First-principles data

- amorphous In-Ga oxide (In:Ga = 3:1), In atom (bonded to 5 O at 2.05 to 2.14 Å), defect-free, quenched sample 1: LAK on r2SCAN geometries (remark: such values missed their lab check, which had only other elements; a learned potential made the glass) ¹¹⁵In NQCC (C_Q) -59 MHz